Calculated properties

At the r2SCAN+rVV10 level, the reaction HfCl4 → HfCl3* + Cl* (dissociative adsorption) on bare Ge(100), with buckled dimers (p(2×2)) (1.28 nm² cell) shows a r(Hf-Ge), bond formed, in the product geometry of 2.65 angstrom and a r(Cl-Ge), bond formed, in the product geometry of 2.21 angstrom.